Computed values

Zn3In2S4 (P-4m2) by hybrid DFT (HSE06) => theoretical bandgap energy 0.7 eV
H1 Ru1 (Fm-3m, no. 225) by r2SCAN+rVV10 => volume per atom 8 A^3/atom